Simulation summary

Compound & Symmetry & System & Functional & Remark & Result \\
\hline
Ni$_3$InSi$_2$ (nickel indium silicide) & P6/mmm & - & r2SCAN meta-GGA & - & c-axis resistivity–mean free path product 8.634 10⁻¹⁶ Ω m² \\
BaAuInGe2 & I4mm & - & r2SCAN meta-GGA & - & c-axis resistivity–mean free path product 25.87 10⁻¹⁶ Ω m² \\
intermetallic CuAl$_5$ & P-3m1 & on the lattice of AgAl5 & DFT (PBEsol) & - & c-axis resistivity–mean free path product 7.973 10⁻¹⁶ Ω m² \\
B$_3$N$_2$As & P3m1 & at 4 GPa & DFT (PBEsol) & - & c-axis resistivity–mean free path product 24.18 10⁻¹⁶ Ω m² \\
intermetallic SrMgAg$_2$Ga$_2$ & P-3m1 & - & r2SCAN meta-GGA & - & c-axis resistivity–mean free path product 41.59 10⁻¹⁶ Ω m² \\
intermetallic SrZn$_2$AgGa & I4mm & - & DFT (PBEsol) & - & c-axis resistivity–mean free path product 14.62 10⁻¹⁶ Ω m² \\
intermetallic Sc$_2$Zr$_2$Cu & I4/mmm & on the lattice of Sc2Zr2Ag & r2SCAN meta-GGA & - & c-axis resistivity–mean free path product 14.46 10⁻¹⁶ Ω m² \\
intermetallic Ca$_3$AgMg$_2$ & P4/mmm & on the lattice of Ca3AgIn2 & DFT (PBEsol) & - & c-axis resistivity–mean free path product 12.21 10⁻¹⁶ Ω m² \\
intermetallic Ca$_2$Pt$_3$Ag & R-3m & on the lattice of Ca2Pt3Cu & DFT (PBEsol) & - & c-axis resistivity–mean free path product 15.19 10⁻¹⁶ Ω m² \\
SrRhAs & P63/mmc & - & r2SCAN meta-GGA & - & c-axis resistivity–mean free path product 59.06 10⁻¹⁶ Ω m² \\
BaCu$_2$AsP & I4mm & - & DFT (PBEsol) & - & c-axis resistivity–mean free path product 18.80 10⁻¹⁶ Ω m² \\
ZrAlSe & P4/nmm & on the lattice of ZrGaSe & DFT (PBEsol) & doubtful & c-axis resistivity–mean free path product 32.16 10⁻¹⁶ Ω m² \\
intermetallic Zr$_3$AuZn$_2$ & P4/mmm & - & r2SCAN meta-GGA & - & c-axis resistivity–mean free path product 23.61 10⁻¹⁶ Ω m² \\
BaScPd2Ga2 & P-3m1 & - & DFT (PBEsol) & - & c-axis resistivity–mean free path product 21.33 10⁻¹⁶ Ω m²; Poisson's ratio (Voigt–Reuss–Hill average) 0.384; polycrystalline P-wave velocity 3.659 km s⁻¹; shear sound speed (polycrystalline) 1.587 km s⁻¹; Debye temperature from elastic wave velocities 192.1 K \\
YScB4 & P6/mmm & - & r2SCAN meta-GGA & - & c-axis resistivity–mean free path product 13.47 10⁻¹⁶ Ω m² \\
YMgRh$_2$Ge$_2$ (yttrium magnesium rhodium germanide) & P-3m1 & - & r2SCAN meta-GGA & - & c-axis resistivity–mean free path product 15.71 10⁻¹⁶ Ω m² \\